Computed values

DFT (PBE) gives a (100) slab of O4VW [#65] (6.6 Å thick) a surface energy of 0.70 J/m².